Calculated properties

[SevenNet-l3i5 (machine-learned potential)] L21 GaRu2Ti: lowest optical phonon at the zone centre (negative if imaginary) = 120.2 cm⁻¹
[r²SCAN] Ta3TiSi2 (space group Fmm2, orthorhombic): lowest optical phonon at the zone centre (negative if imaginary) = 115.5 cm⁻¹